With rev-vdW-DF2//r²SCAN+rVV10, we obtain for RuO4 adsorbed on bare Ru(0001) slab (cell footprint 1.01 nm²) (remark: this method missed its lab check on desorption; a lower, reacted state exists) a molecular adsorption energy (negative if bound) of -4.09 eV. Calculations on MoOCl4 adsorbed on O-terminated TiN(111) with 1 ML O on the sites of the next N layer and H on 1/3 of the O atoms (cell footprint 0.93 nm²) with r²SCAN+rVV10 (remark: not checked against measurements; includes a rearrangement of the surface) yield a molecular adsorption energy (negative if bound) of -1.99 eV. With rev-vdW-DF2//r²SCAN+rVV10, we obtain for tricarbonyl(trimethylenemethane)ruthenium adsorbed on a full inhibitor layer of acetylacetone (enol) (bound by Hacac + OH* → C5H7O2* + H2O; 3.6 per nm²), less one molecule per cell, on amorphous Al2O3 with 7.2 OH per nm² (1.11 nm² cell) (remark: not checked against measurements; one patch of a glass that a learned potential made; the slab has a lower form) a molecular adsorption energy (negative if bound) of -0.36 eV. Calculations on dicarbonyl(methylcyclopentadienyl)(nitrosyl)molybdenum adsorbed on β-Si3N4(0001) with 6.0 OH and 6.0 NH per nm² (1.50 nm² cell) with r²SCAN+rVV10 (remark: not checked against measurements; the slab has a lower form) yield a molecular adsorption energy (negative if bound) of -0.82 eV. With rev-vdW-DF2//r²SCAN+rVV10, we obtain for MoCl5 adsorbed on bare Ta(110) slab (cell footprint 1.23 nm²) (remark: this method missed its lab check on desorption; a lower, reacted state exists) a molecular adsorption energy (negative if bound) of -7.77 eV. With optB88-vdW//r²SCAN+rVV10, we obtain for trimethylaluminium adsorbed on a full inhibitor layer of butanethiol (bound by BuSH → C4H9* + S* + ½ H2; 2.7 per nm²) on bare W(110) slab (cell footprint 1.48 nm²) (remark: not checked against measurements) a molecular adsorption energy (negative if bound) of -1.03 eV. With optB88-vdW//r²SCAN+rVV10, we obtain for RuO4 adsorbed on bare tetragonal W2N(001), of the β-Mo2N type (1.46 nm² cell) (remark: not checked against measurements; its electronic state is in doubt; the slab has a lower form) a molecular adsorption energy (negative if bound) of -10.25 eV. With ωB97M-V//r²SCAN+rVV10, we obtain for WF6 adsorbed on non-crystalline HfO2 with 6.7 surface OH groups per square nanometer (cell footprint 1.19 nm²) (remark: not checked against measurements; includes a rearrangement of the surface; one patch of a glass that a learned potential made) a molecular adsorption energy (negative if bound) of -2.49 eV.